Calculated properties

DFT-PBEsol predicts that orthorhombic O$_6$PbSr$_2$Zr [Amm2, orthorhombic] has a density of 6.427 g/cm³, a mean distance to the nearest neighbour of 2.169 Å, a lattice constant a of 8.337 Å, a lattice constant b of 5.916 Å, a lattice constant c of 5.969 Å and a mean distance from the Pb site to its 4 nearest neighbours of 2.108 Å. DFT-PBEsol gives MgSc2S4 [Fd-3m] (started as Fd-3m) (remark: without LO-TO splitting) a top optical phonon of 363 cm-1. PET-OMat-S (machine-learned potential) gives rhombohedral CuLi$_2$Mn$_3$O$_8$ [R-3m, rhombohedral] a volume of 10.3 Å³/atom. PET-OMat-S (machine-learned potential) predicts that trigonal C$_4$Ta$_5$V [P-3m1, trigonal] has an elastic constant C11 of 366.4 GPa, an elastic constant C12 of 110.0 GPa, an elastic constant C13 of 166.6 GPa, an elastic constant C33 of 422.7 GPa and an elastic constant C44 of -516.2 GPa. rev-vdW-DF2 gives orthorhombic IrNb [Pmma, orthorhombic] a density of states within about 0.2 eV of the Fermi level of 0.968 states/eV per atom and a mean Fermi velocity of 4.245 10⁵ m/s. TPSS gives cubic CuZr [Pm-3m, cubic] a density of states within about 0.2 eV of the Fermi level of 1.370 states/eV per atom and a mean Fermi velocity of 2.998 10⁵ m/s. DFT-r2SCAN predicts that triclinic H$_7$Na$_5$O$_{18}$Se$_4$ [P-1, triclinic] (biaxially strained by -1.2% in the (010) plane) has an energy relative to the unstrained cell of 1.076 meV/atom and a mean in-plane stress, positive in tension of -0.906 GPa. DFT-PBEsol predicts that monoclinic F$_5$W$_2$ [C2/c, monoclinic] has a density of states within about 0.4 eV of the Fermi level of 0.661 states/eV per atom.